Simulation summary

At the LAK level, Pb2CGe [R3m] shows a theoretical E$_{gap}$ of 0.00 eV.